Crystal & Space group & System & Theory & Remark & Result \\
\hline
rhombohedral TaBiBa2O6 & - & Pb_Bi, substitution level 1/4 & HSE06 & doubtful: it includes the strain energy of another functional's geometry & ΔE_sub 1.2 eV \\
Fe3Nb3SO11 & P1 & close pair & r²SCAN & not the ground state; doubtful: it includes the strain energy of another functional's geometry & binding energy Eb of the defect pair (negative for attraction) -1.544 eV \\
NiFeCaSi2 & I-4m2 & V_Si^{×}, cell size N_atoms = 45 & r²SCAN & - & average outward displacement of the defect's nearest neighbors -0.146 Å; maximum displacement of a host atom from its unrelaxed position 0.372 Å \\
HfPtAl & P-62m & - & r²SCAN & - & formation energy per atom -1.1 eV atom⁻¹ \\
BaPtBi3 & P1 & - & HSEsol & - & DOS near EF (about ±0.4 eV) 0.395 states/eV per atom \\
Zr2SnPtSe8 & P3m1 & neutral Se interstitial, 36-atom cell, from the pure elements & r²SCAN+D3(BJ) & - & formation energy E_f 1.6 eV \\
Ru2Mo & - & (0001) surface slab, about 13 Å thick, with iron in place of the outermost ruthenium & HSE06 & doubtful & WF 4.2 eV \\
BiIn3Au12 & Amm2 & V_In^{×} (site 2 of 2), cell size N_atoms = 32 & HSE06 & - & DOS near EF (about ±0.4 eV) 0.244 states/eV per atom \\
PdSr2Ba & Cmcm & (001)-oriented surface, film thickness 20.7 Å & PBEsol & - & DOS near EF (about ±0.2 eV) 0.700 states/eV per atom \\
ordered Y2Si0.5Ge0.5S & I-4m2 & As_Ge, substitution level 1/4 & HSEsol & - & DOS near EF (about ±0.4 eV) 0.124 states/eV per atom \\
Zr3ZnIn2 & P4/mmm & (110) surface, 6.5 Å film & HSE06 & - & WF 3.8 eV \\
Nb3ZrN4 & P-6m2 & - & PBEsol & - & DOS near EF (about ±0.4 eV) 0.263 states/eV per atom \\
Bi2S2Se & Immm & - & LDA & - & CBM effective mass 0.15 mₑ \\
Bi2Ca5O2 & P4/mmm & - & PBEsol & - & volume per atom 24 Å^3/atom \\
K4Ag2SbBi & Amm2 & neutral Sb vacancy, 32-atom cell & HSE12 & doubtful & net magnetic moment of the simulation cell (spin only) 1 Bohr magnetons \\
SnTiZrS6 & R3 & - & rVV10 & - & shear modulus (VRH average) 19.49 GPa; VRH Young's modulus 49.59 GPa; single-crystal elastic constant C11 110.2 GPa; single-crystal elastic constant C12 37.00 GPa; single-crystal elastic constant C13 12.16 GPa \\
PdCoSi & P4/nmm & (100)-oriented surface, film thickness 7.0 Å & BEEF-vdW & - & DOS near EF (about ±0.2 eV) 0.875 states/eV per atom \\
Cd2MgSSe2 & Immm & - & PBEsol & - & formation energy per atom -0.7 eV atom⁻¹ \\
SrHN & Cmcm & (110)-oriented surface, film thickness 12.0 Å & HSE06 & - & calculated VBM–CBM gap 2.1 eV \\
Bi2STeI2 & - & Se_I (site 2 of 2) in a sheet, substitution level 1/12 & r²SCAN & doubtful & WF 6.4 eV \\
AgTaO3 & P4/mbm & (101) surface, 9.6 Å film & HSE06 & - & valence band maximum below the vacuum level 7.1 eV \\
Cd2CsBO3Cl2 & R32 & - & PBEsol & - & hole effective mass (harmonic mean over directions) 2.098 mₑ \\
AlCu4Ni2 & R3m & - & r²SCAN & - & DOS near EF (about ±0.4 eV) 0.622 states/eV per atom; near-EF spin polarization -26.54 %; highest spin magnetic moment among all atomic sites 0.479 Bohr magnetons \\
ZnAuPdMg & - & (110) surface slab, about 13 Å thick, with silver in place of the outermost gold & r²SCAN & - & WF 4.3 eV \\